First-principles data

HSE06 predicts that the Ge5 S2 Se2 Te1 (11-20) surface (space group R3m, rhombohedral) (t<sub>film</sub> = 7.8 Å) has a computed minimum direct energy gap of 1.461 eV.

PBEsol predicts that the B1 Ba1 Cu1 Se3 (001) surface (space group C2/m, monoclinic) (t<sub>film</sub> = 14.1 Å) has a computed minimum direct energy gap of 0.657 eV.

HSE06+D3 predicts that Li2SeI6 (space group R-3) has a computed minimum direct energy gap of 2.496 eV.

r²SCAN+D4 gives the F4 Fr5 H1 (001) surface (space group I4/m, tetragonal) (t<sub>film</sub> = 9.2 Å) a computed minimum direct energy gap of 2.982 eV.

r²SCAN+rVV10 gives Ga8 Se5 Te3 (space group Cm, monoclinic) a computed minimum direct energy gap of 1.015 eV.

PBEsol predicts that the O4 Sn3 (100) surface (space group Pbam, orthorhombic) (t<sub>film</sub> = 14.6 Å) has a computed minimum direct energy gap of 0.983 eV.

HSEsol gives a (010) slab of Ba1 P1 Zn1 (≈12-Å-thick layer with the outermost Zn substituted by Cd, indices in the ordered crystal's lattice basis) a computed minimum direct energy gap of 0.730 eV.

HSE06 predicts that the Cs2 Te3 (100) surface (space group Immm, orthorhombic) (t<sub>film</sub> = 8.8 Å) has a computed minimum direct energy gap of 1.333 eV.

HSE06 gives the As1 Ca1 Zn1 (110) surface (space group C2/m, monoclinic) (t<sub>film</sub> = 11.6 Å) a computed minimum direct energy gap of 0.728 eV.

HSE06 gives the (010) surface of MgCdSSe (space group Pmc21) (7.2 Å film) a computed minimum direct energy gap of 2.945 eV.

BLYP predicts that the Cd2 Cs2 Po2 S1 (010) surface (space group C2/m, monoclinic) (t<sub>film</sub> = 4.7 Å) has a computed minimum direct energy gap of 1.927 eV.

HSE06 predicts that the In1 Na5 O4 (010) surface (space group Pmmn, orthorhombic) (t<sub>film</sub> = 11.4 Å) has a computed minimum direct energy gap of 2.654 eV.

HSE06 gives Al3 As3 In2 P2 (space group Imm2, orthorhombic) a computed minimum direct energy gap of 1.821 eV.

rVV10 predicts that a sheet of Hf2TiS5Se (space group Cm) (3 layers) has a computed minimum direct energy gap of 0.463 eV.

HISS predicts that the Br1 Cl1 Pb1 (010) surface (space group Pnma, orthorhombic) (t<sub>film</sub> = 9.1 Å) has a computed minimum direct energy gap of 4.494 eV.

r²SCAN predicts that the Al3 Rh1 S6 (11-20) surface (space group R-3, rhombohedral) (t<sub>film</sub> = 12.0 Å) has a computed minimum direct energy gap of 0.861 eV.